Crystal  Space group  Case  Functional  Result  experiment
Hg2GeTe4  I-4, no. 82  -  SevenNet-l3i5 (machine-learned potential)  enthalpy of formation -0.12 eV atom⁻¹  -
Al3InN2As2  P3m1, no. 156  -  HSE06  atomic volume 17.5 Å3/atom  -
Sc2CH2  P-3m1, no. 164  +0.5% biaxial strain parallel to (0001)  r2SCAN+rVV10  mean density of states in a window of roughly ±0.2 eV centred on E_F 0.118 states/eV per atom; strain energy 0.497 meV/atom; direction-averaged in-plane stress σ_ip (positive for tension) 1.464 GPa  -
CrB-type YGe  Cmcm  -3.6% uniaxial strain along [100], other dimensions held  PET-OMat-S (machine-learned potential)  strain energy 13.17 meV/atom; uniaxial stress (tension positive) -5.228 GPa  -
AlAg2Y  P63/mmc, no. 194  -  r²SCAN  mean density of states in a window of roughly ±0.2 eV centred on E_F 0.521 states/eV per atom  -
orthorhombic yttrium indium oxide  -  -  r2SCAN+D3(BJ)  static dielectric constant ε_0 35.5  YInO3 (hexagonal, P63cm): static permittivity 10 (298 K, impedance analysis)
TlMg  Pm-3m, no. 221  lattice fixed to that of LiTl  GGA-PBEsol  ⟨d_NN⟩ 2.960 Å; average distance from the Mg site to its 8 nearest neighbors 2.960 Å  -
Nb4C2SeSTe2  Cm, no. 8  -  HSE06+D3(BJ)  enthalpy of formation -0.86 eV atom⁻¹  -
W4Ag  I4/mmm  -  r²SCAN  ρ(300 K) 91.7 μΩ cm  -
Ca2MgNSb  P4/mmm  -  GGA-PBEsol  enthalpy of formation -1.01 eV atom⁻¹  -
AlMgPSe  R3m, no. 160  -  r²SCAN  enthalpy of formation -1.02 eV atom⁻¹  -
WZr3SSe7  Pm, no. 6  lattice fixed to that of Mo3WSSe7  rVV10  computed band-gap energy 0.00 eV  -